formula  space group  case  functional  result
3R-WS2  No. 160  -  MS2  effective mass of electrons 0.53 m0
ordered MnGa0.5Al0.5Ge  No. 99  -2.4% (110) biaxial strain, out-of-plane dimension fixed  GGA-PBE  total magnetic moment per atom 0.6 μ_B/atom
ordered Cs2Sn0.5Ge0.5Br6  No. 166  applied [1-100]–[0001] shear of +3.38%  HSE06@PBE  calculated lowest direct bandgap 1.994 eV
PtCo2Al6  No. 123  under an applied pressure of 4 GPa  PET-OMat-S (machine-learned potential)  V/N 15 A^3/atom